At the rMS-RPBEl level, the (010) surface of Sr2GeAsSb (P-1) (14.0 Å film) shows a DOS near EF (about ±0.2 eV) of 0.115 states/eV per atom.

At the hybrid DFT (HSE06) level, NiCaSiGe2 (No. 107) shows a DOS near EF (about ±0.2 eV) of 0.264 states/eV per atom.